Calculated properties

HSE06+D3(BJ) run on Hf3ZrSe6Te2 (space group P2/m, monoclinic), neutral H_i defect, cell size N_atoms = 24 finished: mean density of states in a window of roughly ±0.4 eV centred on E_F = 0.132 states/eV per atom
r2SCAN run on Zn2AlNO2 (space group Cmc21, orthorhombic), (100) surface plane, film 9.5 angstroms in thickness finished: calculated lowest direct bandgap = 2.475 eV